DFT results

Within GGA-PBEsol, a 5-atom Au cluster on Ru(0001), with a full layer of H in fcc hollows (unreacted with the surface) (remark: the same calculation in r2SCAN+rVV10 missed its lab check; rests on an intact structure that is metastable against reacting with the surface; the flat form isn't level) is found to have an energy of the heaped or upright form less the flat-lying form of -0.14 eV.
Au cluster with 3 atoms on Cu(100) (no chemical reaction with the support) was studied in RPBE (remark: the same calculation in r2SCAN+rVV10 missed its lab check), where its energy of the heaped or upright form less the flat-lying form equals 0.82 eV.
Within rev-vdW-DF2, a 3-atom Mo cluster on the β-Si<sub>3</sub>N<sub>4</sub>(10-10) surface with NH<sub>2</sub> and NH groups at 4.5 and 4.5 per nm², respectively (no chemical reaction with the support) (remark: the same calculation in r2SCAN+rVV10 missed its lab check; may include a change of the surface itself; rests on an intact structure that is metastable against reacting with the surface; the program warned about an electronic state; the flat form isn't level) is found to have an energy of the heaped or upright form less the flat-lying form of -0.55 eV.
a 3-atom Al cluster on θ-TaN(0001) terminated by one monolayer of NH in the next N positions (no chemical reaction with the support) was studied in r2SCAN+rVV10 (remark: this method missed its lab check; the program warned about an electronic state; the slab's magnetism may be an artefact; an idealized termination), where its energy of the heaped or upright form less the flat-lying form equals 0.04 eV.
Within rev-vdW-DF2, a 3-atom Ag cluster on bare AlN(10-10) (unreacted with the surface) (remark: the same calculation in r2SCAN+rVV10 missed its lab check; the heaped form may be barely stable, or a saddle) is found to have an energy of the heaped or upright form less the flat-lying form of 0.74 eV.
Within rev-vdW-DF2, Mo_2/graphene (no chemical reaction with the support) (remark: the same calculation in r2SCAN+rVV10 missed its lab check) is found to have an energy of the heaped or upright form less the flat-lying form of -0.06 eV.
a cluster of 3 Rh atoms on the bare TiC(100) surface (no chemical reaction with the support) was studied in GGA-PBEsol (remark: the same calculation in r2SCAN+rVV10 missed its lab check; rests on an intact structure that is metastable against reacting with the surface), where its energy of the heaped or upright form less the flat-lying form equals 2.04 eV.
a 2-atom Co cluster on a single sheet of h-BN (no chemical reaction with the support) was studied in GGA-PBEsol (remark: the same calculation in r2SCAN+rVV10 missed its lab check), where its energy of the heaped or upright form less the flat-lying form equals -0.29 eV.
a 2-atom Mo cluster on TiN(111) terminated by a complete NH layer at the positions of the next N layer (no chemical reaction with the support) was studied in r2SCAN+rVV10 (remark: this method missed its lab check; rests on an intact structure that is metastable against reacting with the surface; an idealized termination), where its energy of the heaped or upright form less the flat-lying form equals 0.48 eV.
a 5-atom Co cluster on Ir(111) (unreacted with the surface) was studied in r2SCAN+rVV10 (remark: this method missed its lab check), where its energy of the heaped or upright form less the flat-lying form equals 0.93 eV.
6-atom Sb cluster on a free-standing MoS<sub>2</sub> monolayer with 1/16 of the top-layer S atoms removed (no chemical reaction with the support) was studied in HSE06+D3(BJ)//r2SCAN+rVV10 (remark: the same calculation in r2SCAN+rVV10 missed its lab check; only one of the forms has an atom in the vacancy; the flat form isn't level), where its energy of the heaped or upright form less the flat-lying form equals -4.36 eV.
Within rev-vdW-DF2, a supported Bi_6 cluster on a single layer of WSe<sub>2</sub> (no chemical reaction with the support) (remark: the same calculation in r2SCAN+rVV10 missed its lab check) is found to have an energy of the heaped or upright form less the flat-lying form of -1.91 eV.
2-atom Cu cluster on clean Si(100), p(2×2) asymmetric-dimer reconstruction (no chemical reaction with the support) was studied in HSE06+D3(BJ)//r2SCAN+rVV10 (remark: the same calculation in r2SCAN+rVV10 missed its lab check; may include a change of the surface itself; an atom lies within the surface; the program warned about an electronic state), where its energy of the heaped or upright form less the flat-lying form equals 0.30 eV.
a 4-atom Mo cluster on α-cristobalite SiO2(101) with 4.9 Si-CH3 per nm² (unreacted with the surface) was studied in r2SCAN+rVV10 (remark: this method missed its lab check), where its energy of the heaped or upright form less the flat-lying form equals -0.67 eV.
Within GGA-PBEsol, a 4-atom Fe cluster on bare monoclinic HfO2(-111) (unreacted with the surface) (remark: the same calculation in r2SCAN+rVV10 missed its lab check) is found to have an energy of the heaped or upright form less the flat-lying form of 0.07 eV.
Within HSE06+D3(BJ)//r2SCAN+rVV10, a 1T-SnS<sub>2</sub>-monolayer-supported Cu4 cluster (no chemical reaction with the support) (remark: the same calculation in r2SCAN+rVV10 missed its lab check; rests on an intact structure that is metastable against reacting with the surface; the flat form isn't level) is found to have an energy of the heaped or upright form less the flat-lying form of 0.31 eV.